compound  space group  theory  result
RbNaTa2O6  Pmm2  DFT-r2SCAN  density ρ 7.38 g/cc; formation energy with respect to competing phases 28 meV per atom; cohesion energy 6.33 eV atom⁻¹
C₄In₂O₆  C2/m, no. 12  DFT-HSE06  calculated minimum direct band gap 3.41 eV
intermetallic LiInGa  Pnma, no. 62  r2SCAN, from the optical spectrum  free-carrier plasma frequency ωp 4.54 eV
intermetallic NiRuIr₂  I4/mmm, no. 139  DFT-PBEsol  heat of formation 0.0 eV atom⁻¹